DFT results

compound & space group & theory & E_form [eV per atom] \\
\hline
lutetium scandium gallium oxide Lu2ScGa3O9 & P63cm & r2SCAN meta-GGA & -2.98 \\
La4Al4Ge6Si12O13 & Immm & r2SCAN meta-GGA & -1.91 \\
Cs3BaZrSbTe3 & P21/c & r2SCAN meta-GGA & -1.23 \\
PtGe3O8 & Cmmm & HSE06 hybrid DFT & -1.39 \\
Cd4Se3S & I-42m & r2SCAN meta-GGA & -0.77 \\
SrSi4O9 & P-6c2 & HSE06 hybrid DFT & -2.96 \\
Hf6CN & P-31c & r2SCAN meta-GGA & -0.77 \\
TaSe3 & P21/m & optB86b-vdW & -0.64 \\
silver tin antimonide AgSn2Sb3 & Cc & r²SCAN+rVV10 & 0.06 \\
indium tin antimonide InSn3Sb & Imm2 & r²SCAN+rVV10 & -0.06 \\
HgSnSe3 & C222 & r²SCAN+rVV10 & -0.32 \\
radium oxide & P63/mmc & r2SCAN meta-GGA & -2.52 \\
Ga2GeSi2As2Se2 & C2 & r²SCANh & -0.31 \\
ZrNbN2 & R-3m & r2SCAN meta-GGA & -1.54 \\
C15 TaV2 & Fd-3m & r²SCAN+rVV10 & -0.12 \\
TiAs2Se2 & R-3m & rev-vdW-DF2 & -0.69 \\
K3BaMg8Ga3F24 & Pm-3m & r2SCAN meta-GGA & -3.41 \\
AgNiCoO4 & Pna21 & HSEsol & -0.90 \\
FeGeO3 & P-1 & r²SCAN+U & -1.74 \\
Cs2RbAg & P21/m & r2SCAN meta-GGA & 0.03 \\
samarium bismuth oxide Sm6Bi2O7 & P-4m2 & r²SCAN+rVV10 & -3.15 \\
spinel CdAl2S4 & Fd-3m & HSE06 hybrid DFT & -1.10 \\
Y5Sn2Te5 & I4/mmm & r2SCAN meta-GGA & -1.38 \\
potassium lead germanide K4PbGe3 & P-4b2 & r2SCAN meta-GGA & -0.29 \\